Calculated properties

1. amorphous InGaZnO4, reaction Zn-O + CH3OH → Zn-OCH3 + H-O of one molecule with one Zn-O bond, at one 1.95 Å bond picked as typical, with the attacked Zn bonded to 4 O, and the leaving O to 2 Zn and 2 In at angles of 93°, 93° and 127° to the bond, in the product: r2SCAN+rVV10 (remark: a learned potential made the glass; other bonds change too; the molecule falls apart with no barrier; the attacked bond doesn't fully break) Zn(attacked)–O(leaving) distance 2.04 angstrom, Zn···O separation of the attacked centre and the guest molecule's O 2.07 angstrom, distance of the transferred hydrogen atom from the molecule's oxygen atom 3.35 angstrom, interatomic distance between the departing O and the migrating H 1.01 angstrom